Simulation summary

Within optB88-vdW, Ti5Al11 (P4mm) (+3.6% uniaxial strain along [110]) is found to have a DOS within ~0.4 eV of EF of 0.488 states/eV per atom.
monoclinic In₂AlP₃ (#12) (+1.5% biaxial strain in the (001) plane) was studied in DFT (PBEsol), where its average volume per atom equals 19.3 Å³/atom.
tetragonal USiS (#129) was studied in HSE06 hybrid DFT, where its DOS within ~0.2 eV of EF equals 0.211 states/eV per atom, its spin polarization near the Fermi level equals 31.57 % and its maximum site-projected spin moment equals 1.873 μB.
tetragonal MnPd₂Co (#139) was studied in DFT (PBEsol), where its DOS within ~0.2 eV of EF equals 0.881 states/eV per atom, its average vF equals 2.828 10⁵ m/s, its spin polarization near the Fermi level equals -50.24 %, its maximum site-projected spin moment equals 3.565 μB, its magnetocrystalline anisotropy K per atom (K > 0 for an easy axis) equals 0.204 meV per atom and its magnetocrystalline anisotropy energy density (positive for an easy axis) equals 2.458 MJ/m³.
Within OFR2, orthorhombic Ti₃TaCo₄Al₄ (#25) is found to have a DOS within ~0.4 eV of EF of 0.985 states/eV per atom.
Within r2SCAN+D3(BJ), triclinic C₁₂H₈Br₂AgN₄ (#2) is found to have an average volume per atom of 12.3 Å³/atom.
Within EAM (force field), tetragonal W₃Mo₃Pt₂ (#115) (remark: without LO-TO splitting) is found to have an ω_max(Γ) of 181 cm^-1.
trigonal ZrP₂O₆H₂ (#164) (on the lattice of ZrP2O6F2) was studied in HSE06+D3(BJ), where its calculated smallest direct gap equals 6.188 eV.
Within DFT-LDA, tetragonal Rh₃Zn₂In (#123) is found to have a DOS within ~0.2 eV of EF of 0.393 states/eV per atom.
Within SCAN+rVV10, monoclinic TiPtS₃Se (#6) is found to have a calculated Eg of 0.82 eV.
Within SevenNet-l3i5 (machine-learned potential), orthorhombic Al₅Sb₃Se₃ (#25) (+0.8% uniaxial strain along [010]) is found to have an E_strain of 0.299 meV per atom and a uniaxial tensile stress (negative in compression) of 0.406 GPa.
tetragonal EuLiTeF (#129) was studied in r2SCAN meta-GGA (remark: doubtful), where its electron band mass equals 0.98 m_e.
Within r2SCAN meta-GGA, HfMnCrO6 (P312) is found to have a spin polarization near the Fermi level of 100 % and a maximum site-projected spin moment of 2.810 μB.
Within HSE06 hybrid DFT, RbCuC2 (P42/mmc) is found to have a C33 of 17.69 GPa, a C44 of 3.36 GPa and a ν_VRH of 0.298.
Within r2SCAN+D3(BJ), orthorhombic Ba₃GeAlSn₂ (#44) is found to have a DOS within ~0.2 eV of EF of 0.462 states/eV per atom.
monoclinic Hg₃AsCl₃ (#6) was studied in GAM (remark: doubtful: the gap is so narrow that the bands may be crossed or inverted), where its calculated smallest direct gap equals 0.077 eV.
Within HSE06 hybrid DFT, monoclinic Mg₂SiGeO₆ (#12) is found to have a formation enthalpy of -2.41 eV per atom.
Within PBEsol+DMFT, cubic SrCaRuH₆ (#216) is found to have a largest local d moment surviving at long times in the paramagnet of 0.000 μB and a max. d-shell μ_inst of 1.191 μB.
Within DFT (PBEsol), orthorhombic LaCuAg₃Si₂ (#38) (+3% biaxial strain in the (001) plane, other dimensions held) (remark: doubtful) is found to have an E_strain of 20.75 meV per atom.
Within DFT-LDA, tetragonal CaTiN₂ (#122) (remark: doubtful) is found to have an electron band mass of 1.28 m_e.
monoclinic C₈H₈N₄O₂ (#14) (at 2 GPa) was studied in DFT-LDA, where its calculated smallest direct gap equals 4.314 eV.
Within DFT (PBEsol), monoclinic Fe₃Pt₂Ni (#12) is found to have a magnetic moment per atom of 1.60 μB/atom.
Within MACE-MPA-0 (machine-learned potential), cubic NbNi₅ (#216) is found to have a B0 of 234 GPa.
Within rVV10, monoclinic C₆Br₄O₆Ru₂ (#12) (+2.4% shear strain between [100] and [010]) (remark: doubtful) is found to have an electron band mass of 3.28 m_e.